First-principles data

Within r²SCAN+rVV10, hexagonal La3MgBi5 (#193) is found to have a Vzz(Mg) of -0.02 ×10²¹ V/m².
Within r2SCAN, orthorhombic ScTi2Al (#63) is found to have a (ρλ)_max (worst transport axis) of 34.4 ×10⁻¹⁶ Ω m².
TiPdAl (P63/mmc) was studied in r2SCAN, where its Pd–Al nearest-neighbor distance equals 2.55 angstrom and its shortest Ti–Ti distance equals 2.71 angstrom.
Within r²SCAN+rVV10, trigonal NaBaYCl6 (#163) is found to have an E(VB) − E(VB−1) of 0.00 eV.
C20H10F2N2O2 (P21/c) was studied in r²SCAN+rVV10, where its enthalpy of formation equals -0.22 eV per atom.
Within r2SCAN, Cu2Au4AlSb (R-3m) (remark: elastically unstable) is found to have a 11 component of the elastic stiffness tensor in Voigt notation of 179 GPa, a 12 component of the elastic stiffness tensor in Voigt notation of 103 GPa, a 13 component of the elastic stiffness tensor in Voigt notation of 90.5 GPa, a 33 component of the elastic stiffness tensor in Voigt notation of 106 GPa, a 44 component of the elastic stiffness tensor in Voigt notation of 11.7 GPa and a 14 component of the elastic stiffness tensor in Voigt notation of -22.8 GPa.
Within HSE06, triclinic LiBeBO3 (#2) is found to have a computed band gap of 8.15 eV.
rhombohedral Li4Pa3NpTe8 (#166) was studied in r²SCAN+rVV10, where its Li–Te nearest-neighbor distance equals 3.00 angstrom, its Pa–Te nearest-neighbor distance equals 3.12 angstrom and its Np–Te nearest-neighbor distance equals 3.13 angstrom.
tetragonal Ta2NbB2 (#127) was studied in r2SCAN, where its spectral reflectance R(λ) at 450 nm equals 51 %, its spectral reflectance R(λ) at 550 nm equals 51 %, its spectral reflectance R(λ) at 633 nm equals 54 % and its spectral reflectance R(λ) at 650 nm equals 54 %.
Within r2SCAN, monoclinic TlCu2O2(SeO4)2 (#12) is found to have a N(EF) of 0.069 per eV per atom.
Within HSE06, tetragonal Sr5O4 (#87) is found to have a computed band gap of 0.56 eV.
Within r²SCAN+U, monoclinic Ca2FePtO6 (#14) is found to have a number of 3d electrons per iron atom in filled states of 5.7, a centroid of the occupied Fe 3d PDOS (EF = 0) of -5.90 eV, a number of 5d electrons per platinum atom in filled states of 7.4, a centroid of the occupied Pt 5d PDOS (EF = 0) of -4.34 eV, a number of 2p electrons per oxygen atom in filled states of 5.1 and a centroid of the occupied O 2p PDOS (EF = 0) of -2.86 eV.
Ni6AuZn5 (P2/m) was studied in r2SCAN, where its absorption cross section per unit volume of a small sphere in water from 400 to 700 nm equals 22 μm²/μm³ and its absorption cross section per unit volume of a small sphere in water from 700 to 1350 nm equals 4.9 μm²/μm³.
Within r2SCAN, orthorhombic Y2Co2Al (#71) is found to have a number of 4d electrons per yttrium atom in filled states of 2.1, a centroid of the occupied Y 4d PDOS (EF = 0) of -2.05 eV, a number of 3d electrons per cobalt atom in filled states of 7.8, a centroid of the occupied Co 3d PDOS (EF = 0) of -2.13 eV, a number of 3p electrons per aluminum atom in filled states of 2.6 and a centroid of the occupied Al 3p PDOS (EF = 0) of -2.40 eV.
rhombohedral SrPb3Br8 (#166) was studied in r²SCAN+rVV10, where its enthalpy of formation equals -1.36 eV per atom.
tetragonal La2NiAuN (#123) was studied in r2SCAN, where its Ni local moment equals 0.44 μB, its Au local moment equals 0.03 μB and its N local moment equals 0.13 μB.
tetragonal SrAu2Si2 (#139) was studied in r2SCAN, where its absorption cross section per unit volume of a small sphere in water from 400 to 700 nm equals 17 μm²/μm³ and its absorption cross section per unit volume of a small sphere in water from 700 to 1350 nm equals 8.4 μm²/μm³.
Within r2SCAN, monoclinic La8In2Bi (#12) is found to have a modulus of rigidity (G) of 18.9 GPa, a Young modulus of 48.4 GPa, a transverse contraction ratio of 0.28, a volumetric mass density of 7.00 g/cm3, a bulk modulus B of 36.4 GPa and a universal elastic anisotropy (AU) of 0.41.
Within r2SCAN, orthorhombic YPtAl2 (#63) is found to have a width of the hyperbolic region of 0.00 eV and an interband ε2 averaged over 800–2500 nm of 21.
monoclinic C14H16N2O4 (#7) was studied in r²SCAN+rVV10 shifted to the HSE06 gap, where its n(0) equals 1.69, its electronic dielectric constant equals 2.87, its index of refraction n for 589 nm light equals 1.73, its zero-frequency electronic birefringence Δn(0) equals 0.284, its birefringence Δn at 589 nm equals 0.312 and its Abbe number equals 30.
Within r2SCAN, tetragonal CuAl5 (#123) is found to have a CIELAB lightness L* of 93, an a* (CIELAB colour) of -2, a b* value of -2 and a C*ab of 3.
orthorhombic Bi2VO5 (#40) was studied in r²SCAN+U, where its enthalpy of formation equals -1.73 eV per atom.
orthorhombic Ca7Tl3N2 (#65) was studied in r2SCAN, where its Vzz(N) equals -0.25 ×10²¹ V/m², its quadrupole asymmetry parameter for nitrogen equals 0.92, its absolute value of eQV_zz/h at the nitrogen nucleus equals 0.125 MHz and its N NQR frequency ν_NQR (highest line) equals 0.122 MHz.
Within r²SCAN+U, orthorhombic NaUO2(CO3) (#31) is found to have a hole effective mass along the a axis of 31 mₑ and a b-axis hole mass mh,b of 41 mₑ.